With r2SCAN+D3(BJ)-ATM, we obtain for rhombohedral BeZn4S3Se2 (space group R3m, No. 160) (remark: doubtful: it includes the strain energy of another functional's geometry) an E_f of -0.94 eV per atom.
Calculations on orthorhombic CdPbGeO4 (space group Pmc2_1, No. 26) (+0.8% biaxial strain in the (100) plane) with GGA-PBEsol (remark: without LO-TO splitting) yield a highest optical phonon frequency at Γ of 496 cm⁻¹.
With r²SCAN, we obtain for Ti2VAlC2 (space group P3m1) an intrinsic resistivity at 300 K of 41.5 micro-ohm cm.
Calculations on rock-salt magnesium selenide (+5.4% shear strain between [110] and [001]) with GGA-PBEsol (remark: without LO-TO splitting) yield a highest optical phonon frequency at Γ of 191 cm⁻¹.